Computed values

r2SCAN meta-GGA gives Ag5Ti [P4/mmm, no. 123] (remark: doubtful: a missing or small moment may come from starting with too little spin, or none) a basal-plane resistivity due to electron-phonon scattering at 300 K of 19.70 uOhm cm, a phonon-limited resistivity along the c axis at 300 K of 33.01 uOhm cm, a λe-ph of 0.705 and a conduction-electron mean free path at 300 K of 8.747 nm. r2SCAN meta-GGA predicts that La2PSe [R-3m, no. 166] has a basal-plane resistivity due to electron-phonon scattering at 300 K of 20.11 uOhm cm, a phonon-limited resistivity along the c axis at 300 K of 23.80 uOhm cm, a λe-ph of 0.255 and a conduction-electron mean free path at 300 K of 9.852 nm. r2SCAN meta-GGA gives TiVNi [I4mm] (on the lattice of TiNbNi) a basal-plane resistivity due to electron-phonon scattering at 300 K of 66.03 uOhm cm, a phonon-limited resistivity along the c axis at 300 K of 80.90 uOhm cm, a λe-ph of 0.575 and a conduction-electron mean free path at 300 K of 2.613 nm. r2SCAN meta-GGA predicts that PtBaP [P-6m2, no. 187] has a basal-plane resistivity due to electron-phonon scattering at 300 K of 31.01 uOhm cm, a phonon-limited resistivity along the c axis at 300 K of 739.6 uOhm cm, a λe-ph of 0.784 and a conduction-electron mean free path at 300 K of 3.776 nm. r2SCAN meta-GGA gives GaSr2O4 [I4/mmm, no. 139] (remark: doubtful) a basal-plane resistivity due to electron-phonon scattering at 300 K of 188.1 uOhm cm, a phonon-limited resistivity along the c axis at 300 K of 259.4 uOhm cm, a λe-ph of 0.731 and a conduction-electron mean free path at 300 K of 1.801 nm. DFT (PBEsol) predicts that Zn2Ti3Si [P4/mmm, no. 123] (on the lattice of Ti3Zn2Ga) has a basal-plane resistivity due to electron-phonon scattering at 300 K of 25.12 uOhm cm, a phonon-limited resistivity along the c axis at 300 K of 79.38 uOhm cm, a λe-ph of 0.489 and a conduction-electron mean free path at 300 K of 3.544 nm. r2SCAN meta-GGA predicts that RuPt3 [I4/mmm] (on the lattice of RuIr3) has a basal-plane resistivity due to electron-phonon scattering at 300 K of 6.706 uOhm cm, a phonon-limited resistivity along the c axis at 300 K of 13.85 uOhm cm, a λe-ph of 0.311 and a conduction-electron mean free path at 300 K of 7.875 nm. DFT (PBEsol) predicts that RuB [P-6m2, no. 187] has a basal-plane resistivity due to electron-phonon scattering at 300 K of 4.733 uOhm cm, a phonon-limited resistivity along the c axis at 300 K of 17.35 uOhm cm, a λe-ph of 0.222 and a conduction-electron mean free path at 300 K of 17.58 nm. r2SCAN meta-GGA predicts that Al5PtRu4 [P4/mmm, no. 123] has a basal-plane resistivity due to electron-phonon scattering at 300 K of 9.910 uOhm cm, a phonon-limited resistivity along the c axis at 300 K of 19.23 uOhm cm, a λe-ph of 0.359 and a conduction-electron mean free path at 300 K of 8.685 nm. r2SCAN meta-GGA predicts that In2ZnLaAg [I4mm, no. 107] (on the lattice of MgLaZnIn2) has a basal-plane resistivity due to electron-phonon scattering at 300 K of 21.31 uOhm cm, a phonon-limited resistivity along the c axis at 300 K of 34.89 uOhm cm, a λe-ph of 0.506 and a conduction-electron mean free path at 300 K of 6.389 nm. r2SCAN meta-GGA predicts that CuLiBaSi [R3m, no. 160] (on the lattice of BaPdCuSi) has a basal-plane resistivity due to electron-phonon scattering at 300 K of 28.81 uOhm cm, a phonon-limited resistivity along the c axis at 300 K of 93.44 uOhm cm, a λe-ph of 0.389 and a conduction-electron mean free path at 300 K of 7.071 nm. r2SCAN meta-GGA gives Ru4NbY3 [P4/mmm, no. 123] a basal-plane resistivity due to electron-phonon scattering at 300 K of 5.696 uOhm cm, a phonon-limited resistivity along the c axis at 300 K of 11.05 uOhm cm, a λe-ph of 0.143 and a conduction-electron mean free path at 300 K of 21.69 nm.